Calculated properties

Crystal, Symmetry, Functional, Result
SrCuC, C2/m, r²SCAN, theoretical density 4.39 g cm⁻³; cohesive energy (E_coh) 4.46 eV per atom; density of states at the Fermi energy 0.399 per eV per atom
GaOCl (gallium oxide chloride), Pmmn, r²SCAN+rVV10, theoretical density 4.23 g cm⁻³; cohesive energy (E_coh) 4.19 eV per atom
β-oxovanadium(V) phosphate, Pnma, r²SCAN, theoretical density 3.23 g cm⁻³; energy above the convex hull of competing phases -72 meV/atom; cohesive energy (E_coh) 5.61 eV per atom
YCuTe2, Pnma, r²SCAN, theoretical density 5.95 g cm⁻³; cohesive energy (E_coh) 4.19 eV per atom
half-Heusler GdNiSb, -, r²SCAN, theoretical density 8.66 g cm⁻³; energy above the convex hull of competing phases -45 meV/atom; cohesive energy (E_coh) 4.69 eV per atom
AsGe7PbPd, P3m1, r²SCAN+rVV10, theoretical density 6.52 g cm⁻³; cohesive energy (E_coh) 3.87 eV per atom; density of states at the Fermi energy 0.125 per eV per atom
AsGeO6Sc, P312, r²SCAN, theoretical density 5.18 g cm⁻³; energy above the convex hull of competing phases 21 meV/atom; cohesive energy (E_coh) 5.32 eV per atom
Ac3Sn, Pm-3m, GGA-PBE, theoretical density 8.80 g cm⁻³; energy above the convex hull of competing phases 73 meV/atom; cohesive energy (E_coh) 3.89 eV per atom; density of states at the Fermi energy 1.25 per eV per atom